Formula, System, Functional, Remark, Result
MgO, "defect pair of a Ga-on-Mg substitution and a Na-on-Mg substitution (GaMg–NaMg), charge 0, atom: Na with 6 O at 2.20 to 2.22 Å, part of the defect", HSE06 ΔSCF on r2SCAN geometries, "such values missed their lab check, which had only other elements", Na 1s XPS chemical shift vs. Na on the Mg site (q = -1) 0.46 eV
CdTe, "defect pair of a Cl-on-Te substitution and a Na-on-Cd substitution (ClTe–NaCd), charge 0, atom: Na with 1 Cl at 2.69 Å and 3 Te at 3.03 to 3.04 Å, part of the defect", r2SCAN ΔSCF, "such values missed their lab check, which had only other elements", "Na 1s XPS chemical shift vs. Na on the Cd site (q = -1) 1.09 eV; initial-state component of the Na 1s XPS chemical shift, referenced to sodium substituting for cadmium in the -1 charge state 0.82 eV; final-state contribution to the Na 1s core-level shift relative to Na on the Cd site in charge state -1 0.27 eV"